formula & symmetry & functional & result \\
\hline
GdI & R-3m & r2SCAN+rVV10 & PDOS(EF) of gadolinium 5d orbitals per eV per atom of Gd 0.27; PDOS(EF) of gadolinium 4f orbitals per eV per atom of Gd 0.052; PDOS(EF) of iodine 5p orbitals per eV per atom of I 0.026 \\
Al2PtZr & Pnma, #62 & DFT (r2SCAN) & zirconium 4d occupation number per atom 3.1; band center ε_4d − EF of occupied Zr states -2.44 eV; platinum 5d occupation number per atom 9.0; band center ε_5d − EF of occupied Pt states -4.43 eV; aluminum 3p occupation number per atom 2.3; band center ε_3p − EF of occupied Al states -3.70 eV \\
MnY2Se4 & Fd-3m, #227 & r2SCAN+rVV10 & closest Mn–Se contact distance 2.56 Å; closest Y–Se contact distance 2.85 Å \\
Au2Sc6CO & Fm-3m, #225 & DFT (r2SCAN) & ΔEf -1.25 eV atom⁻¹ \\
Nb3ScBi6O18 & P1, #1 & DFT (r2SCAN) & niobium 4d occupation number per atom 2.5; occupied Nb 4d band center relative to the valence band maximum -3.78 eV; oxygen 2p occupation number per atom 4.9; occupied O 2p band center relative to the valence band maximum -2.39 eV \\
Pa2CrZnO8 & C2/m, #12 & DFT (r2SCAN) & magnetization M 0.00 μB/atom \\
Ga2AuPdBa & P4/nmm, #129 & DFT (r2SCAN) & ΔEf -0.68 eV atom⁻¹ \\
PuCaLi2F8 & I-4, #82 & r2SCAN shifted to the HSE06 gap & direct-transition absorption onset at α = 1 × 10⁴ cm⁻¹ 4.15 eV; theoretical offset of the absorption onset above the band gap 0.02 eV; direct-transition absorption onset at α = 10 × 10⁴ cm⁻¹ 6.25 eV; direct contribution to the absorption coefficient at 589 nm 0.00 per μm; ideal solar cell efficiency for a 0.5 μm thick absorber with direct absorption only 0.0 % \\